Calculated properties

r²SCAN+rVV10 run on BaCdAs2O7 [P-1] finished: formation energy = -1.92 eV/atom
DFT (r2SCAN) run on Sc-Ag-Zn compound ScAg3Zn8 [Pm-3m] finished: formation energy = -0.09 eV/atom
DFT (r2SCAN) run on ScNi2Sb2 [P4/nmm] finished: formation energy = -0.41 eV/atom
hybrid DFT (HSE06) run on yttrium mercury cadmium oxide YHg8Cd7O16 [C2/m] finished: formation energy = -0.88 eV/atom